{"compound": "elementary step C2H6* → 2CH3* on the Rh(100) surface", "method": "RPBE//rev-vdW-DF2", "remark": "not checked against measurements", "reaction energy relative to isolated adsorbed species, without coadsorbate interactions [eV]": 0.53}
{"compound": "dissociation of adsorbed CH3OH into adsorbed CH3 and OH on Ir(211) with 1.6 ethylcyclopentadienyl (EtCp) per nm² already adsorbed", "system": "periodic surface cell of 1.82 square nanometres", "method": "r2SCAN+rVV10//rev-vdW-DF2", "remark": "not checked against measurements", "reaction energy relative to isolated adsorbed species, without coadsorbate interactions [eV]": -1.35}